{"compound": "Al1 Co2 Cu1", "space_group": "P-6m2, No. 187", "system": "constrained to the Co2NiCu lattice", "method": "PBE", "Drude plasma energy (along c) [eV]": 4.926, "resistivity times mean free path, ρλ (mean over directions) [10⁻¹⁶ Ω m²]": 7.528, "resistivity times mean free path, ρλ (in the basal plane) [10⁻¹⁶ Ω m²]": 7.116, "resistivity times mean free path, ρλ (along c) [10⁻¹⁶ Ω m²]": 8.513}